Simulation summary

Compound; Symmetry; measured; Functional; Remark; Energy of formation [eV/atom]
SnSe; R-3m; SnSe (Pnma): formation enthalpy = -21.7 kcal/mol (298 K, hot-zone calorimetry); SCAN; doubtful: it includes the strain energy of another functional's geometry; -0.37
Pd2USi2; I4/mmm; -; HSE06; -; -0.94
PbTaCa2O6; R3; -; MACE-MPA-0 (machine-learned potential); -; -2.66
LiRb2PF6; Fm-3m; -; PET-MAD-S 1.6+D3(BJ) (machine-learned potential); -; -2.69
WSnBa2S6; Pmn21; -; PBEsol; -; -1.13
AlTiHf; P63/mmc; -; RPA@r2SCAN; -; -0.24
NiAuF6; P-3; -; PBEsol; -; -1.22
CdCsSb; P63mc; -; MACE-MPA-0 (machine-learned potential); -; -0.32
Cu21Ir2Al; P2/m; -; r2SCAN+rVV10; doubtful: it includes the strain energy of another functional's geometry; -0.02
Ag3Ge; P63/mmc; -; PBEsol; -; 0.06
AgNb3; Pm-3n; -; HSE06; -; 0.24
Ba3Ce4O9; R3; -; PBEsol; -; -3.09
In2Si; Fm-3m; -; r2SCAN; -; 0.25
Ni6NbTi5; Immm; -; SevenNet-l3i5 (machine-learned potential); -; -0.36
Sn2InAu3; P6/mmm; -; MACE-MPA-0 (machine-learned potential); doubtful: it relaxed to a cell whose proportions differ from the given one's by over 8%; -0.05
Mg2Cd3InCu2; C222; -; SevenNet-l3i5 (machine-learned potential); doubtful: it relaxed to a cell whose proportions differ from the given one's by over 8%; -0.02